Calculated properties

Ca8MgNiPtCd (Imm2), wavelength: 633, thickness: 10 by r2SCAN meta-GGA → spectrally averaged (400–700 nm) volume-normalised absorption of a small nanosphere in water 44.6 μm² per μm³, spectrally averaged (700–1350 nm) volume-normalised absorption of a small nanosphere in water 6.5 μm² per μm³, average interband ε2 from 800 to 2500 nm 31.5
Cu37Ga9Si6 (R3m), wavelength: 633, thickness: 10 by r2SCAN meta-GGA → spectrally averaged (400–700 nm) volume-normalised absorption of a small nanosphere in water 13.2 μm² per μm³, spectrally averaged (700–1350 nm) volume-normalised absorption of a small nanosphere in water 2.7 μm² per μm³, average interband ε2 from 800 to 2500 nm 66.0
Ba2SnSbO6 (R3m) by r2SCAN+rVV10 → spectrally averaged (400–700 nm) volume-normalised absorption of a small nanosphere in water 13.3 μm² per μm³
Bi8Te (Pnma), wavelength: 633, thickness: 10 by r2SCAN+rVV10 → spectrally averaged (400–700 nm) volume-normalised absorption of a small nanosphere in water 7.1 μm² per μm³, spectrally averaged (700–1350 nm) volume-normalised absorption of a small nanosphere in water 1.7 μm² per μm³, average interband ε2 from 800 to 2500 nm 71.4
Li2CrTi9N12 (Cmmm), wavelength: 633, thickness: 10 by r2SCAN meta-GGA → spectrally averaged (400–700 nm) volume-normalised absorption of a small nanosphere in water 13.1 μm² per μm³, spectrally averaged (700–1350 nm) volume-normalised absorption of a small nanosphere in water 17.1 μm² per μm³, average interband ε2 from 800 to 2500 nm 10.6
Ba4InO (Cmcm) by r2SCAN meta-GGA → spectrally averaged (400–700 nm) volume-normalised absorption of a small nanosphere in water 26.8 μm² per μm³
Ca5Sm2Rh (R-3m), wavelength: 633, thickness: 10 by DFT (PBEsol) → spectrally averaged (400–700 nm) volume-normalised absorption of a small nanosphere in water 36.0 μm² per μm³, spectrally averaged (700–1350 nm) volume-normalised absorption of a small nanosphere in water 7.7 μm² per μm³, average interband ε2 from 800 to 2500 nm 24.7
SrIn (Fdd2) by r2SCAN meta-GGA → spectrally averaged (400–700 nm) volume-normalised absorption of a small nanosphere in water 21.6 μm² per μm³